DFT results

Q: What does r2SCAN meta-GGA give for tetragonal Zr2MoCN (space group #129)?
A: The density is 7.58 g/cm³, the energy above competing phases is 17 meV/atom, the cohesive energy is 7.09 eV/atom and the states at Fermi level is 0.28 per eV per atom.

Q: What does r2SCAN+rVV10 give for orthorhombic CsCuTiSeS2 (space group #63)?
A: The density is 4.63 g/cm³, the energy above competing phases is 39 meV/atom, the cohesive energy is 4.36 eV/atom and the states at Fermi level is 0.12 per eV per atom.

Q: What does r2SCAN meta-GGA give for tetragonal LiSr2TiN3 (space group #129)?
A: The density is 4.43 g/cm³, the energy above competing phases is 108 meV/atom and the cohesive energy is 4.57 eV/atom.

Task: estimate the r2SCAN meta-GGA result for rhombohedral Na4Hf2Si3O12 (space group #167).
Answer: density 4.52 g/cm³, energy above competing phases 0 meV/atom and cohesive energy 6.11 eV/atom

Task: estimate the r2SCAN meta-GGA result for monoclinic InGaW6Te6 (space group #6).
Answer: density 9.27 g/cm³, energy above competing phases 129 meV/atom and cohesive energy 4.82 eV/atom

Task: estimate the r2SCAN+rVV10 result for monoclinic Sn2Nb2O7 (space group #15).
Answer: density 5.89 g/cm³, energy above competing phases 11 meV/atom and cohesive energy 6.09 eV/atom

Task: estimate the r2SCAN+rVV10 result for monoclinic CrB2O6 (space group #4).
Answer: density 2.90 g/cm³, energy above competing phases 91 meV/atom and cohesive energy 5.82 eV/atom

Q: What does r2SCAN meta-GGA give for hexagonal YRu6As4 (space group #187)?
A: The density is 9.81 g/cm³, the energy above competing phases is 19 meV/atom, the cohesive energy is 5.35 eV/atom and the states at Fermi level is 0.43 per eV per atom.

Q: What does r2SCAN meta-GGA give for monoclinic Cu15Al15TeS29 (space group #6) (NM calculation)?
A: The density is 3.60 g/cm³ and the cohesive energy is 4.27 eV/atom.

Task: estimate the r2SCAN meta-GGA result for tetragonal LaPt3Ga4 (space group #123).
Answer: density 11.00 g/cm³, energy above competing phases 24 meV/atom, cohesive energy 4.92 eV/atom and states at Fermi level 0.48 per eV per atom

Task: estimate the r2SCAN meta-GGA result for cubic Zr2N (space group #227).
Answer: density 6.69 g/cm³, energy above competing phases 96 meV/atom, cohesive energy 6.67 eV/atom and states at Fermi level 0.88 per eV per atom

Task: estimate the r2SCAN meta-GGA result for EuZn7Ni8(CN)32 (space group C2).
Answer: density 2.31 g/cm³, energy above competing phases 250 meV/atom and cohesive energy 5.44 eV/atom